Calculated properties

We ran ωB97M-V/SMD//B3LYP-D4 on the aqueous Si-Si cleavage reaction between HF and the Si(SiH3)2(OH)-SiH3 cluster model of silicon (no further explicit waters, etchant at 1 mol/L, direct path with no adduct) (remark: this method missed its lab check; the change with temperature is unreliable) and found that its Gibbs energy of activation at 80 °C taken as the largest increase from the reactants or any preceding minimum is 166.9 kJ mol⁻¹ and its common logarithm of the transition-state theory (TST) rate per bond per second in 1 molar etchant at 80 °C is -11.8.

When the wet-etch step in which aqueous HF2⁻ cleaves the Ge-H bond of the Ge cluster model GeH(GeH3)2-H (direct mechanism with no adduct intermediate, 3 additional explicit waters, etchant concentration 1 mol/L) is calculated with ωB97M-V/SMD//B3LYP-D4 (remark: this method missed its lab check; the change with temperature is unreliable; ωB97M-V's barriers for Ge and SiGe are far above those from measured etch rates), the Gibbs energy of activation at 80 °C taken as the largest increase from the reactants or any preceding minimum is 142.9 kJ mol⁻¹ and the common logarithm of the transition-state theory (TST) rate per bond per second in 1 molar etchant at 80 °C is -8.3.

When the aqueous cleavage of the Sn-O bond of Sn(OH)3-OSn(OH)2CH3 (a cluster model of a tin-oxo resist) by F⁻ (3 further explicit waters, etchant at 1 mol/L, a path on which the metal first binds the new group) is calculated with ωB97M-V/SMD//B3LYP-D4 (remark: this method missed its lab check; the change with temperature is unreliable; the metal has fewer neighbors than in many solids, so may react far more easily than its film; the metal may hold too few waters; ωB97M-V's barriers on metals are below measured ones; forms with a further bridge, which can be much lower, were left out), the Gibbs energy of activation at 80 °C taken as the largest increase from the reactants or any preceding minimum is 51.5 kJ mol⁻¹ and the common logarithm of the transition-state theory (TST) rate per bond per second in 1 molar etchant at 80 °C is 5.3.

When the aqueous oxidation of the Si-H bond of Si(SiH3)2(OH)-H (a cluster model of silicon) by HO2⁻ (3 further explicit waters, etchant at 1 mol/L, multistep oxidation) is calculated with ωB97M-V/SMD//B3LYP-D4 (remark: this method missed its lab check; the change with temperature is unreliable), the Gibbs energy of activation at 80 °C taken as the largest increase from the reactants or any preceding minimum is 63.3 kJ mol⁻¹ and the common logarithm of the transition-state theory (TST) rate per bond per second in 1 molar etchant at 80 °C is 3.5.

When the aqueous-phase reaction of HF2⁻ and NH4⁺ with the silicon cluster model SiH2(SiH3)-SiH3 that breaks the Si–Si bond (3 extra explicit H2O, [preassociated etchant] = 1 M, associative mechanism) is calculated with ωB97M-V/SMD//B3LYP-D4 (remark: this method missed its lab check; the change with temperature is unreliable), the Gibbs energy of activation at 80 °C taken as the largest increase from the reactants or any preceding minimum is 109.7 kJ mol⁻¹ and the log10 of the pseudo-first-order Eyring rate constant per bond in s⁻¹ at 80 °C and 1 mol/L preassociated etchant is -3.4.

When the aqueous cleavage of the Ge-H bond of GeH(GeH3)2-H (a cluster model of germanium) by OH⁻ (3 further explicit waters, etchant at 1 mol/L, direct path with no adduct) is calculated with ωB97M-V/SMD//B3LYP-D4 (remark: this method missed its lab check; the change with temperature is unreliable; rough, as its top isn't a saddle; ωB97M-V's barriers for Ge and SiGe are far above those from measured etch rates), the Gibbs energy of activation at 80 °C taken as the largest increase from the reactants or any preceding minimum is 131.0 kJ mol⁻¹ and the common logarithm of the transition-state theory (TST) rate per bond per second in 1 molar etchant at 80 °C is -6.5.

When the aqueous cleavage of the Si-O bond of Si(OH)3-OSiH3 (a cluster model of SiO2) by water (1 further explicit water, in pure water, associative path) is calculated with ωB97M-V/SMD//B3LYP-D4 (remark: this method missed its lab check; the change with temperature is unreliable), the Gibbs energy of activation at 80 °C taken as the largest increase from the reactants or any preceding minimum is 122.5 kJ mol⁻¹, the log10 of the Eyring rate constant per bond (s⁻¹) in pure water at 80 °C is -5.2, the Gibbs energy of activation at 160 °C taken as the largest increase from the reactants or any preceding minimum is 136.9 kJ mol⁻¹ and the log10 of the Eyring rate constant per bond (s⁻¹) in pure water at 160 °C is -3.6.

We ran ωB97M-V/SMD//B3LYP-D4 on Si–Si bond scission by HF2⁻ in water for the silicon model cluster Si(SiH3)2(OH)–SiH3 (1 further explicit water, etchant at 1 mol/L, associative path) (remark: this method missed its lab check; the change with temperature is unreliable; rough, as its top isn't a saddle; with so few waters the separated reactants lie too high, so the etchant seems too reactive) and found that its Gibbs energy of activation at 80 °C taken as the largest increase from the reactants or any preceding minimum is 83.3 kJ mol⁻¹ and its common logarithm of the transition-state theory (TST) rate per bond per second in 1 molar etchant at 80 °C is 0.5.

We ran ωB97M-V/SMD//B3LYP-D4 on H3PO4-promoted Si–N hydrolysis of the silicon nitride model cluster Si(NH2)F2-NHSiH3 in water (plus 3 explicit H2O, etchant conc. 1 M, proceeding associatively) (remark: this method missed its lab check; the change with temperature is unreliable; probably overstates the barrier, as another protonated group would leave first; ωB97M-V's Si-N barriers are far below those from measured etch rates) and found that its Gibbs energy of activation at 80 °C taken as the largest increase from the reactants or any preceding minimum is 61.7 kJ mol⁻¹, its common logarithm of the transition-state theory (TST) rate per bond per second in 1 molar etchant at 80 °C is 3.7, its Gibbs energy of activation at 160 °C taken as the largest increase from the reactants or any preceding minimum is 68.3 kJ mol⁻¹ and its common logarithm of the transition-state theory (TST) rate per bond per second in 1 molar etchant at 160 °C is 4.7.

We ran ωB97M-V/SMD//B3LYP-D4 on the aqueous oxidation of the Ge-Ge bond of GeH(SiH3)2-GeH3 (a cluster model of SiGe) by peracetic acid (oxidation in a single elementary step, 1 molar etchant, 3 more waters included explicitly) (remark: this method missed its lab check; the change with temperature is unreliable; B3LYP-D4 and ωB97M-V disagree, so the saddle may be misplaced; probably too high, as this functional overestimates saddles with a long O-O bond; ωB97M-V's barriers for Ge and SiGe are far above those from measured etch rates) and found that its Gibbs energy of activation at 80 °C taken as the largest increase from the reactants or any preceding minimum is 165.1 kJ mol⁻¹ and its common logarithm of the transition-state theory (TST) rate per bond per second in 1 molar etchant at 80 °C is -11.6.

When the aqueous cleavage of the Si-O bond of SiF3-OSO2OH (a cluster model of SiO2 in sulfuric acid) by water (in neat water with 3 additional explicit waters, associative route) is calculated with ωB97M-V/SMD//B3LYP-D4 (remark: this method missed its lab check; the change with temperature is unreliable), the Gibbs energy of activation at 80 °C taken as the largest increase from the reactants or any preceding minimum is 16.5 kJ mol⁻¹, the log10 of the Eyring rate constant per bond (s⁻¹) in pure water at 80 °C is 10.4, the Gibbs energy of activation at 160 °C taken as the largest increase from the reactants or any preceding minimum is 17.9 kJ mol⁻¹ and the log10 of the Eyring rate constant per bond (s⁻¹) in pure water at 160 °C is 10.8.

When the aqueous cleavage of the Zr-O bond of Zr(OH)3-OZr(OH)3 (a cluster model of ZrO2) by H3PO4 (3 further explicit waters, etchant at 1 mol/L, a path on which the metal first binds the new group) is calculated with ωB97M-V/SMD//B3LYP-D4 (remark: this method missed its lab check; the change with temperature is unreliable; the metal has fewer neighbors than in many solids, so may react far more easily than its film; the metal may hold too few waters; ωB97M-V's barriers on metals are below measured ones; forms with a further bridge, which can be much lower, were left out), the Gibbs energy of activation at 80 °C taken as the largest increase from the reactants or any preceding minimum is 78.6 kJ mol⁻¹, the common logarithm of the transition-state theory (TST) rate per bond per second in 1 molar etchant at 80 °C is 1.2, the Gibbs energy of activation at 160 °C taken as the largest increase from the reactants or any preceding minimum is 83.5 kJ mol⁻¹ and the common logarithm of the transition-state theory (TST) rate per bond per second in 1 molar etchant at 160 °C is 2.9.

We ran ωB97M-V/SMD//B3LYP-D4 on the SiH2(OH)–OSiH3 + HF reaction in water (Si–O cleavage, cluster model of hydrogen silsesquioxane) (plus 3 explicit H2O, etchant conc. 1 M, proceeding associatively) (remark: this method missed its lab check; the change with temperature is unreliable) and found that its Gibbs energy of activation at 80 °C taken as the largest increase from the reactants or any preceding minimum is 57.7 kJ mol⁻¹ and its common logarithm of the transition-state theory (TST) rate per bond per second in 1 molar etchant at 80 °C is 4.3.

We ran ωB97M-V/SMD//B3LYP-D4 on the oxidation of the Si–Si bond in the silicon cluster model Si(OH)2F–SiH3 by aqueous peracetic acid (stepwise oxidation mechanism, 3 additional explicit waters, etchant concentration 1 mol/L) (remark: this method missed its lab check; the change with temperature is unreliable) and found that its Gibbs energy of activation at 80 °C taken as the largest increase from the reactants or any preceding minimum is 76.2 kJ mol⁻¹ and its common logarithm of the transition-state theory (TST) rate per bond per second in 1 molar etchant at 80 °C is 1.6.

When the cleavage of the Si–O bond by aqueous F⁻ in the SiF3-OSi(OH)3 cluster model of SiO2 (plus 3 explicit H2O, etchant conc. 1 M, proceeding associatively) is calculated with ωB97M-V/SMD//B3LYP-D4 (remark: this method missed its lab check; the change with temperature is unreliable), the Gibbs energy of activation at 80 °C taken as the largest increase from the reactants or any preceding minimum is 44.3 kJ mol⁻¹ and the common logarithm of the transition-state theory (TST) rate per bond per second in 1 molar etchant at 80 °C is 6.3.

When the aqueous GeH(GeH3)2-SiH3 + HF2⁻ reaction (Ge–Si cleavage, SiGe cluster model) (direct mechanism with no adduct intermediate, 3 additional explicit waters, etchant concentration 1 mol/L) is calculated with ωB97M-V/SMD//B3LYP-D4 (remark: this method missed its lab check; the change with temperature is unreliable; ωB97M-V's barriers for Ge and SiGe are far above those from measured etch rates), the Gibbs energy of activation at 80 °C taken as the largest increase from the reactants or any preceding minimum is 187.6 kJ mol⁻¹ and the common logarithm of the transition-state theory (TST) rate per bond per second in 1 molar etchant at 80 °C is -14.9.

We ran ωB97M-V/SMD//B3LYP-D4 on the aqueous-phase hydrolysis of the V-O linkage by water in the VO(OH)2-OVO(OH)2 cluster representing V2O5 (extra explicit H2O: 3, medium: pure water, reaction: hydrolysis) (remark: this method missed its lab check; the change with temperature is unreliable; the metal has fewer neighbors than in many solids, so may react far more easily than its film; the metal may hold too few waters; ωB97M-V's barriers on metals are below measured ones; forms with a further bridge, which can be much lower, were left out) and found that its Gibbs energy of activation at 80 °C taken as the largest increase from the reactants or any preceding minimum is 78.9 kJ mol⁻¹, its log10 of the Eyring rate constant per bond (s⁻¹) in pure water at 80 °C is 1.2, its Gibbs energy of activation at 160 °C taken as the largest increase from the reactants or any preceding minimum is 96.0 kJ mol⁻¹ and its log10 of the Eyring rate constant per bond (s⁻¹) in pure water at 160 °C is 1.4.

When Ge–Si bond oxidation in GeH(SiH3)(OH)-SiH3 (SiGe model cluster) by aqueous HO2⁻ (stepwise oxidation mechanism, 3 additional explicit waters, etchant concentration 1 mol/L) is calculated with ωB97M-V/SMD//B3LYP-D4 (remark: this method missed its lab check; the change with temperature is unreliable; ωB97M-V's barriers for Ge and SiGe are far above those from measured etch rates), the Gibbs energy of activation at 80 °C taken as the largest increase from the reactants or any preceding minimum is 44.3 kJ mol⁻¹ and the common logarithm of the transition-state theory (TST) rate per bond per second in 1 molar etchant at 80 °C is 6.3.

When the aqueous cleavage of the Ge-O bond of GeH(GeH3)2-OH (a cluster model of germanium) by F⁻ (plus 3 explicit H2O, etchant conc. 1 M, proceeding associatively) is calculated with ωB97M-V/SMD//B3LYP-D4 (remark: this method missed its lab check; the change with temperature is unreliable; rough, as its top isn't a saddle), the Gibbs energy of activation at 80 °C taken as the largest increase from the reactants or any preceding minimum is 96.8 kJ mol⁻¹ and the common logarithm of the transition-state theory (TST) rate per bond per second in 1 molar etchant at 80 °C is -1.4.

When the aqueous cleavage of the Ge-Ge bond of Ge(OGeH3)3-GeH3 (a cluster model of germanium under its native oxide) by water (3 further explicit waters, in pure water, associative path) is calculated with ωB97M-V/SMD//B3LYP-D4 (remark: this method missed its lab check; the change with temperature is unreliable; ωB97M-V's barriers for Ge and SiGe are far above those from measured etch rates), the Gibbs energy of activation at 80 °C taken as the largest increase from the reactants or any preceding minimum is 165.8 kJ mol⁻¹, the log10 of the Eyring rate constant per bond (s⁻¹) in pure water at 80 °C is -11.7, the Gibbs energy of activation at 160 °C taken as the largest increase from the reactants or any preceding minimum is 181.0 kJ mol⁻¹ and the log10 of the Eyring rate constant per bond (s⁻¹) in pure water at 160 °C is -8.9.

When the aqueous cleavage of the Si-N bond of SiF3-NHSiH3 (a cluster model of silicon nitride) by two HF (3 further explicit waters, etchant at 1 mol/L, its parts already together, associative path) is calculated with ωB97M-V/SMD//B3LYP-D4 (remark: this method missed its lab check; the change with temperature is unreliable; rough, as its top isn't a saddle; ωB97M-V's Si-N barriers are far below those from measured etch rates), the Gibbs energy of activation at 80 °C taken as the largest increase from the reactants or any preceding minimum is 41.7 kJ mol⁻¹ and the log10 of the pseudo-first-order Eyring rate constant per bond in s⁻¹ at 80 °C and 1 mol/L preassociated etchant is 6.7.

When the HF2⁻-induced splitting of the Si–N bond of the water-solvated silicon nitride cluster Si(NH2)(OH)2-NH2 (plus 3 explicit H2O, etchant conc. 1 M, proceeding associatively) is calculated with ωB97M-V/SMD//B3LYP-D4 (remark: this method missed its lab check; the change with temperature is unreliable; ωB97M-V's Si-N barriers are far below those from measured etch rates), the Gibbs energy of activation at 80 °C taken as the largest increase from the reactants or any preceding minimum is 49.1 kJ mol⁻¹ and the common logarithm of the transition-state theory (TST) rate per bond per second in 1 molar etchant at 80 °C is 5.6.

When the aqueous cleavage of the Si-C bond of Si(OH)3-CH2OH (a cluster model of a low-k film, as made or after a plasma) by acid hydrolysis with H3O⁺ (3 additional explicit water molecules, 1 M etchant, dissociative pathway) is calculated with ωB97M-V/SMD//B3LYP-D4 (remark: this method missed its lab check; the change with temperature is unreliable; probably too high, as the hydronium must stay beside the bond), the Gibbs energy of activation at 80 °C taken as the largest increase from the reactants or any preceding minimum is 197.9 kJ mol⁻¹, the common logarithm of the transition-state theory (TST) rate per bond per second in 1 molar etchant at 80 °C is -16.4, the Gibbs energy of activation at 160 °C taken as the largest increase from the reactants or any preceding minimum is 213.9 kJ mol⁻¹ and the common logarithm of the transition-state theory (TST) rate per bond per second in 1 molar etchant at 160 °C is -12.8.

When the cleavage of the B–N bond by aqueous F⁻ in the B(OH)2-NHSiH3 cluster model of SiBN (plus 3 explicit H2O, etchant conc. 1 M, proceeding associatively) is calculated with ωB97M-V/SMD//B3LYP-D4 (remark: this method missed its lab check; the change with temperature is unreliable), the Gibbs energy of activation at 80 °C taken as the largest increase from the reactants or any preceding minimum is 83.7 kJ mol⁻¹ and the common logarithm of the transition-state theory (TST) rate per bond per second in 1 molar etchant at 80 °C is 0.5.

We ran ωB97M-V/SMD//B3LYP-D4 on the aqueous cleavage of the Ge-O bond of Ge(OH)3-OSiH3 (a cluster model of SiGe's oxide) by acetic acid (plus 3 explicit H2O, etchant conc. 1 M, proceeding associatively) (remark: this method missed its lab check; the change with temperature is unreliable) and found that its Gibbs energy of activation at 80 °C taken as the largest increase from the reactants or any preceding minimum is 64.5 kJ mol⁻¹ and its common logarithm of the transition-state theory (TST) rate per bond per second in 1 molar etchant at 80 °C is 3.3.

We ran ωB97M-V/SMD//B3LYP-D4 on the oxidation of the Si–C bond in low-k OSG (modeled as a Si(OSiH3)3-CH3 cluster) by H2O2 in water (stepwise oxidation mechanism, 3 additional explicit waters, etchant concentration 1 mol/L) (remark: this method missed its lab check; the change with temperature is unreliable; probably too high, as this functional overestimates saddles with a long O-O bond) and found that its Gibbs energy of activation at 80 °C taken as the largest increase from the reactants or any preceding minimum is 189.1 kJ mol⁻¹ and its common logarithm of the transition-state theory (TST) rate per bond per second in 1 molar etchant at 80 °C is -15.1.

We ran ωB97M-V/SMD//B3LYP-D4 on the aqueous cleavage of the Si-H bond of Si(OSiH3)2(SiH3)-H (a cluster model of silicon's native oxide) by water (in neat water with 3 additional explicit waters, associative route) (remark: this method missed its lab check; the change with temperature is unreliable) and found that its Gibbs energy of activation at 80 °C taken as the largest increase from the reactants or any preceding minimum is 106.4 kJ mol⁻¹, its log10 of the Eyring rate constant per bond (s⁻¹) in pure water at 80 °C is -2.9, its Gibbs energy of activation at 160 °C taken as the largest increase from the reactants or any preceding minimum is 122.0 kJ mol⁻¹ and its log10 of the Eyring rate constant per bond (s⁻¹) in pure water at 160 °C is -1.8.

When aqueous acid attack by H3O⁺ on cluster-modeled GaAs (Ga(OH)2(H2O)-AsH2) with hydrolytic Ga-As bond rupture (hydrolysis reaction, 4 additional explicit waters, etchant concentration 1 mol/L) is calculated with ωB97M-V/SMD//B3LYP-D4 (remark: this method missed its lab check; the change with temperature is unreliable; the metal has fewer neighbors than in many solids, so may react far more easily than its film; the metal may hold too few waters; ωB97M-V's barriers on metals are below measured ones), the Gibbs energy of activation at 80 °C taken as the largest increase from the reactants or any preceding minimum is 79.2 kJ mol⁻¹, the common logarithm of the transition-state theory (TST) rate per bond per second in 1 molar etchant at 80 °C is 1.2, the Gibbs energy of activation at 160 °C taken as the largest increase from the reactants or any preceding minimum is 80.6 kJ mol⁻¹ and the common logarithm of the transition-state theory (TST) rate per bond per second in 1 molar etchant at 160 °C is 3.2.

We ran ωB97M-V/SMD//B3LYP-D4 on the reaction of HCl(aq) with the low-k SiOCH model cluster Si(CH3)3-OSiH3 that cleaves the Si–O bond (extra explicit H2O: 3, etchant: 1 mol/L, preassociated, pathway: direct, no adduct) (remark: this method missed its lab check; the change with temperature is unreliable) and found that its Gibbs energy of activation at 80 °C taken as the largest increase from the reactants or any preceding minimum is 95.6 kJ mol⁻¹ and its log10 of the pseudo-first-order Eyring rate constant per bond in s⁻¹ at 80 °C and 1 mol/L preassociated etchant is -1.3.

When the splitting of Ge(OH)3-OSiH3 (model cluster for the oxide of SiGe) at its Ge–O bond with H2PO4⁻ as the etchant in aqueous medium (plus 3 explicit H2O, etchant conc. 1 M, proceeding associatively) is calculated with ωB97M-V/SMD//B3LYP-D4 (remark: this method missed its lab check; the change with temperature is unreliable), the Gibbs energy of activation at 80 °C taken as the largest increase from the reactants or any preceding minimum is 41.9 kJ mol⁻¹, the common logarithm of the transition-state theory (TST) rate per bond per second in 1 molar etchant at 80 °C is 6.7, the Gibbs energy of activation at 160 °C taken as the largest increase from the reactants or any preceding minimum is 58.6 kJ mol⁻¹ and the common logarithm of the transition-state theory (TST) rate per bond per second in 1 molar etchant at 160 °C is 5.9.

When the aqueous Si(NH2)3-N(CH3)SiH3 + HF2⁻ reaction (Si–N cleavage, SiCN cluster model) (plus 3 explicit H2O, etchant conc. 1 M, proceeding associatively) is calculated with ωB97M-V/SMD//B3LYP-D4 (remark: this method missed its lab check; the change with temperature is unreliable; probably overstates the barrier, as another protonated group would leave first; ωB97M-V's Si-N barriers are far below those from measured etch rates), the Gibbs energy of activation at 80 °C taken as the largest increase from the reactants or any preceding minimum is 63.0 kJ mol⁻¹ and the common logarithm of the transition-state theory (TST) rate per bond per second in 1 molar etchant at 80 °C is 3.6.

We ran ωB97M-V/SMD//B3LYP-D4 on the oxidation of the Ge–H bond in the Ge cluster model Ge(GeH3)F2-H by H2O2 in aqueous solution (stepwise oxidation mechanism, 3 additional explicit waters, etchant concentration 1 mol/L) (remark: this method missed its lab check; the change with temperature is unreliable; probably too high, as this functional overestimates saddles with a long O-O bond; ωB97M-V's barriers for Ge and SiGe are far above those from measured etch rates) and found that its Gibbs energy of activation at 80 °C taken as the largest increase from the reactants or any preceding minimum is 144.7 kJ mol⁻¹ and its common logarithm of the transition-state theory (TST) rate per bond per second in 1 molar etchant at 80 °C is -8.5.